Calculated properties

(101) surface of α-cristobalite SiO2 with 4.9 Q³ silanols/nm², band of the O-H stretch of OH bonded to Si (2 modes per cell) at the reacting site before the step Hf-O-H* + HfCl4 → Hf-O-HfCl3* + HCl (earlier: HfCl4 binds at O-H and loses Cl as HCl, then H2O replaces the grafted group's Cl with OH, releasing HCl (three times)), 1.6 nm² supercell by PBEsol (remark: not checked against measurements; rough, from few k-points) -> in-plane IR intensity per cell (x + y) 550 km/mol
otherwise H-covered Si(001)-2×1, band of the twist of SiH2 bonded to C and Cl (one mode per cell) at the reacting site after the step SiH2Cl2(g) → SiH2Cl* + Cl* (at the two atoms of one dimer (bare Si and bare C)), 2.4 nm² cell by PBEsol (remark: not checked against measurements; the product may have lower forms) -> integrated IR absorption intensity per cell, polarised along the surface normal 0.0 km/mol